## HfGeN2 (#123)
r²SCAN results
DOS near E_F (about ±0.2 eV): 0.342 states/eV per atom
⟨v_F⟩: 7.369 10⁵ m/s

## Pt5PdGe2Si (#38), at 3 GPa
r²SCAN results
DOS near E_F (about ±0.2 eV): 0.208 states/eV per atom